| compound | case | method | remark | ZPE correction to the TS energy (relative to the gas-phase molecule and the empty glass) [eV] |
|---|---|---|---|---|
| fluorosilicate glass (SiOF) with 7 atomic percent fluorine (model composition Si$_{36}$F$_8$O$_{68}$) | reaction Si-O + HBr → Si-Br + H-O of one molecule with one Si-O bond, one bond picked for low TS energy, r = 1.62 Å, attacked Si coordination: 1 F + 3 O, leaving O coordination: 2 Si, angle at leaving atom: 133° | r2SCAN+rVV10 | the glass is a bond-switching model; rough, as the saddle's unstable mode wasn't resolved | 0.10 |